Calculated properties

formula, system, theory, remark, result
Al/Rh-terminated RhAl(110) surface with adsorbed Al(CH3CH(CH2)CH3)2Cl, -, RPBE//rev-vdW-DF2, the same calculation in rev-vdW-DF2 missed its lab check; an adsorbate has partly split, "binding energy to the surface (negative if bound) -0.15 eV; energy of formation from Al(s), CH4(g), HCl(g) and H2(g) 5.10 eV"
wurtzite AlN, "Ta-for-Al substitution (TaAl), neutral, 2 unpaired electrons", HSE06 hybrid DFT, -, on-site spring constant k_min of tantalum in the most compliant direction 14.1 eV/Å²; Ta self-force constant in the principal direction of intermediate stiffness 32.3 eV/Å²; Ta self-force constant along the stiffest principal axis 32.3 eV/Å²
the reaction CH2CHCH* → CHCHCH* + H* on Si-terminated PtSi(011) (axes b < a < c), -, RPBE//rev-vdW-DF2, not checked against measurements, "reaction energy E_rxn, non-interacting separate adsorbates 0.39 eV"
W at the Σ11 (113)[1-10] symmetric tilt grain boundary in fcc Ir, 1.17 solute atoms per nm², r2SCAN meta-GGA, this method missed its lab check, "segregation energy at the most stable site, relative to the most stable site in bulk Ir (negative = bound) -0.05 eV"
gas-phase reaction Sc(iBu)3 → Sc(iBu)2 + iBu, -, ωB97M(2)//PBE0-D3(BJ), not checked against measurements, BDE at 298 K 299.1 kJ mol⁻¹
W(100) without adsorbates, "one impact of a neutral 8 eV He atom, incident along the normal, on a line that passes 0.81 Å from W at the top and 1.67 Å from W 1.5 Å below the top, slab at 0 K", r²SCAN molecular dynamics, "not checked against measurements; one trajectory, not a mean", residual broken-bond count in the slab 0.00
[Si(OH)(BH3)(SiH3)2]⁻ + H2O2 → [Si(OH)(BH3)(SiH3)(OSiH3)]⁻ + H2O (in water), "undissociated molecules at 1 mol/L in pure water, no explicit solvent", r²SCAN-D4/SMD//B3LYP-D4, checked against only a few measurements, ΔG_rxn at 25 °C -508.5 kJ mol⁻¹
α-quartz SiO2, "complex of interstitial H and a Zr-for-Si substitution (H_i–Zr_Si), charge -1, atom: Si with 4 O at 1.63 to 1.67 Å and 1 H at 1.74 Å, 1.7 Å from the defect", r2SCAN meta-GGA, -, ground-state Bader charge of Si 3.19 e; shift in the QTAIM atomic charge of Si from its value in the defect-free crystal -0.04 e